Computed values

We ran r²SCAN on AgAuS2 (No. 14) and found that its formation energy per atom is -0.12 eV atom⁻¹. We ran r²SCAN on Sc3Au2Zn (P-3m1) and found that its Sc 3d PDOS at EF (states/eV/Sc atom) is 0.83, its Au 5d PDOS at EF (states/eV/Au atom) is 0.087 and its Zn 3d PDOS at EF (states/eV/Zn atom) is 0.012. We ran r²SCAN on LaTc2Si2B (No. 123) and found that its ε″ (interband, 0.5 eV) is 38, its ε″ (interband, 0.75 eV) is 32, its ε″ (interband, 1 eV) is 40, its ε″ (interband, 1.25 eV) is 34, its ε″ (interband, 1.5 eV) is 22 and its ε″ (interband, 2 eV) is 17. We ran r2SCAN+rVV10 on C14H18N2O (No. 2) and found that its elastic stiffness C11 is 17.2 GPa, its elastic stiffness C12 is 9.9 GPa, its elastic stiffness C13 is 8.1 GPa, its elastic stiffness C22 is 20.5 GPa, its elastic stiffness C23 is 7.0 GPa and its elastic stiffness C33 is 24.1 GPa. When CuMgP2O7 (No. 2) is calculated with r²SCAN, the effective mass of holes in a direction inclined at 15° to [1−11] is 20 m₀ and the effective mass of holes in a direction inclined at 22° to [110] is 30 m₀. When RaCe2Mn2O7 (No. 139) is calculated with r2SCAN+U, the dNN(Mn–O) is 2.00 angstrom, the dNN(Ce–O) is 2.24 angstrom and the dNN(Ra–O) is 2.81 angstrom. When Sr3Mg9Ag2 (Immm) is calculated with r²SCAN, the average Bader volume of Sr is 23.3 Å^3, the average Bader volume of Mg is 23.2 Å^3 and the average Bader volume of Ag is 54.6 Å^3. When Rb3Ce2AcSe6 (No. 12) is calculated with HSE06, the calculated direct band gap is 3.31 eV. We ran r2SCAN+rVV10 on KTlCdCl6 (No. 149) and found that its conduction-band effective mass is 0.97 m₀. We ran r2SCAN+rVV10 on α-GeSe and found that its elastic stiffness C11 is 48.4 GPa, its elastic stiffness C12 is 9.9 GPa, its elastic stiffness C13 is 8.7 GPa, its elastic stiffness C22 is 92.4 GPa, its elastic stiffness C23 is 36.9 GPa and its elastic stiffness C33 is 38.4 GPa. When C34H38N4O2 (P-1) is calculated with r2SCAN+rVV10, the n-type DOS effective mass is 6.6 m₀, the effective density of states at the conduction band edge at room temperature is 4.2e+20 cm^-3, the CB1–CB2 separation is 1.04 eV, the hole mass is 6.1 m₀, the hole density-of-states effective mass is 9.1 m₀ and the effective valence band density of states (300 K) is 6.9e+20 cm^-3. We ran r2SCAN+U+rVV10 on TlVSbCl6 (No. 149) and found that its conduction-band effective mass is 1.50 m₀.